Calculated properties

When the reaction CH3OH* → CH3* + OH* on Ir(111) precovered with 1.9 hfac per nm² (1.61 nm² cell, hfac: hexafluoroacetylacetonate) is calculated with rev-vdW-DF2, the d(C–O) at the transition state for the bond being cleaved is 2.00 Å, the imaginary frequency of the transition state (magnitude, rigid slab) is 595 1/cm, the net atomic Bader charges summed over the adsorbate in the transition state is 0.04 e and the zero-point energy contribution to the forward activation barrier is -0.13 eV.